Simulation summary

Compound, Space group, Case, Functional, Remark, Highest phonon wavenumber at q = 0 (without LO–TO splitting) [cm^-1]
Cu2PdCoN, P4/mmm, -, DFT (PBEsol), without LO-TO splitting, 684
HgPtW, P4/nmm, -, HISS, without LO-TO splitting, 232
BeBa2N2, I4/mmm, +1.5% uniaxial strain along [100], DFT (r2SCAN), without LO-TO splitting, 1190
CaCd2ZnSe4, R3m, -, DFT (r2SCAN), without LO-TO splitting, 257
KGeO6I, P312, "+2.4% uniaxial strain along [1-100], other dimensions held", DFT (PBEsol), without LO-TO splitting, 681
HgTlAlSeTe3, P1, -, HSEsol, without LO-TO splitting, 351
TaTiBa2O6, P4/mmm, -, DFT (r2SCAN), without LO-TO splitting, 609
molybdenum mononitride, P63/mmc, -1.2% biaxial strain in the (11-20) plane, DFT (PBEsol), without LO-TO splitting, 639